Calculated properties

trigonal Ca2MgSe3 (space group P-3m1) by SevenNet-0 (machine-learned potential) => softest optical mode frequency at q = 0 (negative if unstable) 72.37 cm-1
monoclinic MgCdS2 (space group Pc) by DFT-r2SCAN => V/N 23 Å^3/atom